We ran r2SCAN+rVV10 on a LiZn(100)/Ag2BaGeS4(001) stack and found that its minimum interfacial distance is 2.39 Å and its interfacial dipole energy is -0.68 eV. We ran HSE06 + spin-orbit coupling on In0.3125Ga0.6875As0.75P0.25/Ge on GaAs(110) and found that its valence band offset ΔEv (positive if lower in Ge) is -0.534 eV, its calculated Eg(In0.3125Ga0.6875As0.75P0.25) is 1.194 eV and its calculated Eg(Ge) is 0.711 eV. We ran r2SCAN+rVV10 on Ag(111) on V2O5(001) (shcherbinaite structure) and found that its film–substrate separation is 1.75 Å. We ran r2SCAN+rVV10 with HSE06 band edges on Au(111)/ferroelectric orthorhombic ZrO2(210) (remark: this method failed a lab check: a barrier's change between two metals on one substrate) and found that its electron barrier height is 2.61 eV and its hole barrier height is 2.89 eV. In experiments on Au on ZrO2, the Schottky barrier for electrons is 3.5 eV (ALD film on (100) Si, internal photoemission).